compound	space group	case	method	result	experiment
As1 Nb6 Se2	Pnnm	-	r²SCAN	ρ$_{calc}$ 8.41 g cm⁻³; E$_{hull}$ (compound itself excluded from the hull) 97 meV/atom; cohesion energy 5.69 eV per atom; DOS at E$_{F}$ 0.57 per eV per atom	-
Cu1 Ga1 Ni2	I4/mmm	-	GGA-PBEsol	ρ$_{calc}$ 9.26 g cm⁻³; DOS at E$_{F}$ 0.32 per eV per atom	-
Ba6Lu2Al4O15	P2/c	-	r²SCAN	ρ$_{calc}$ 6.05 g cm⁻³; E$_{hull}$ (compound itself excluded from the hull) -11 meV/atom; cohesion energy 6.21 eV per atom	-
Cu2 La2 O7 Sr1	I4mm	-	r²SCAN	ρ$_{calc}$ 6.77 g cm⁻³; E$_{hull}$ (compound itself excluded from the hull) 5 meV/atom; cohesion energy 5.51 eV per atom	-
Ga1 Sb5	Cm	spin polarisation off	r2SCAN+rVV10	ρ$_{calc}$ 6.29 g cm⁻³; DOS at E$_{F}$ 0.051 per eV per atom	-
As2 Rb1 Sn2	P$\bar{3}$m1	-	r2SCAN+rVV10	ρ$_{calc}$ 5.18 g cm⁻³; E$_{hull}$ (compound itself excluded from the hull) 49 meV/atom; cohesion energy 3.11 eV per atom; DOS at E$_{F}$ 0.28 per eV per atom	-
O6 Sr1 Te1 V1	P312	-	r²SCAN	ρ$_{calc}$ 4.87 g cm⁻³; E$_{hull}$ (compound itself excluded from the hull) 22 meV/atom; cohesion energy 5.09 eV per atom	-
Ag1 Se8 Y5	C2/m	-	r²SCAN	ρ$_{calc}$ 5.12 g cm⁻³; E$_{hull}$ (compound itself excluded from the hull) 45 meV/atom; cohesion energy 5.06 eV per atom	-
Ce4 Ge6 Tc7	Im$\bar{3}$m	-	r²SCAN	ρ$_{calc}$ 9.24 g cm⁻³; cohesion energy 5.35 eV per atom; DOS at E$_{F}$ 0.85 per eV per atom	-
Be1 Cu1 In1 Mg1 Te4	I$\bar{4}$	-	r2SCAN+rVV10	ρ$_{calc}$ 5.25 g cm⁻³; E$_{hull}$ (compound itself excluded from the hull) 25 meV/atom; cohesion energy 3.33 eV per atom	-
Ag2 Hg7 Nb2 Pb5 S4	P3m1	-	GGA-PBEsol	ρ$_{calc}$ 10.90 g cm⁻³; DOS at E$_{F}$ 0.33 per eV per atom	-
ordered BaGe$_{0.5}$Si$_{1.5}$	Pnma	-	r²SCAN	ρ$_{calc}$ 4.02 g cm⁻³; E$_{hull}$ (compound itself excluded from the hull) 2 meV/atom; cohesion energy 4.16 eV per atom	-
V4O9	C2/m	-	r2SCAN+D4	ρ$_{calc}$ 3.74 g cm⁻³; E$_{hull}$ (compound itself excluded from the hull) 41 meV/atom; DOS at E$_{F}$ 0.23 per eV per atom	V4O9 (orthorhombic, Pnma): density 3.77 g/cm³ (X-ray density)
Al1 C2 Li1 O6	R$\bar{3}$	-	r2SCAN+rVV10	ρ$_{calc}$ 3.01 g cm⁻³; E$_{hull}$ (compound itself excluded from the hull) -65 meV/atom; cohesion energy 5.92 eV per atom	-
O8 Sn5	Pca2$_{1}$	-	r2SCAN+rVV10	ρ$_{calc}$ 6.67 g cm⁻³; E$_{hull}$ (compound itself excluded from the hull) 35 meV/atom; cohesion energy 4.85 eV per atom	-
Cd4 Hf6 N3 Tl2	P3m1	-	r²SCAN	ρ$_{calc}$ 12.05 g cm⁻³; E$_{hull}$ (compound itself excluded from the hull) 34 meV/atom; cohesion energy 4.86 eV per atom; DOS at E$_{F}$ 0.35 per eV per atom	-
Cu2VBr5	Cm	-	r²SCAN	ρ$_{calc}$ 4.76 g cm⁻³; E$_{hull}$ (compound itself excluded from the hull) 23 meV/atom; cohesion energy 3.14 eV per atom; DOS at E$_{F}$ 0.45 per eV per atom	-
C1 Re2	P6$_{3}$/mmc	-	r²SCAN	ρ$_{calc}$ 18.48 g cm⁻³; E$_{hull}$ (compound itself excluded from the hull) -30 meV/atom; cohesion energy 7.65 eV per atom; DOS at E$_{F}$ 0.24 per eV per atom	-
isoferroplatinum (FePt$_{3}$)	-	-	r²SCAN	ρ$_{calc}$ 18.17 g cm⁻³; E$_{hull}$ (compound itself excluded from the hull) -31 meV/atom; cohesion energy 5.71 eV per atom; DOS at E$_{F}$ 0.73 per eV per atom	density 18.42 g/cm³ (isoferroplatinum, calculated from X-ray cell)
NaSc2Te4	R-3m	-	r2SCAN+rVV10	ρ$_{calc}$ 5.04 g cm⁻³; cohesion energy 4.04 eV per atom; DOS at E$_{F}$ 0.363 per eV per atom	-
H9 Pd3 Y2	P6/mmm	-	r²SCAN	ρ$_{calc}$ 4.26 g cm⁻³; E$_{hull}$ (compound itself excluded from the hull) 151 meV/atom; cohesion energy 3.30 eV per atom; DOS at E$_{F}$ 0.17 per eV per atom	-
MgZn9In2Te12	R3m	-	r²SCAN	ρ$_{calc}$ 5.55 g cm⁻³; E$_{hull}$ (compound itself excluded from the hull) 34 meV/atom; cohesion energy 2.52 eV per atom	-
Ag2 Lu5 Na3 O10	R$\bar{3}$m	-	r²SCAN	ρ$_{calc}$ 7.77 g cm⁻³; E$_{hull}$ (compound itself excluded from the hull) 8 meV/atom; cohesion energy 5.74 eV per atom	-
Ba1 F48 Pd8 Zn7	P$\bar{1}$	-	r2SCAN0	ρ$_{calc}$ 4.86 g cm⁻³; E$_{hull}$ (compound itself excluded from the hull) 31 meV/atom	-